First-principles data

formula, system, method, remark, mean Bader charge before the modification (surface Al bonded to 1 Cl of the added atoms) [e], mean Bader charge after the modification (surface Al bonded to 1 Cl of the added atoms) [e], mean length of the intact back bonds to O before the modification (surface Al bonded to 1 Cl of the added atoms) [Å], mean length of the intact back bonds to O after the modification (surface Al bonded to 1 Cl of the added atoms) [Å]
"hydroxylated α-Al2O3(1-102), with 4.1 terminal OH and 4.1 bridging OH per nm², after replacing 5.8 OH per nm² by Cl", 1.22 nm² cell, r2SCAN+rVV10, "a rebuilt layer, which a real surface needn't reach; the starting surface has a lower form", 2.59, 2.58, 1.936, 1.917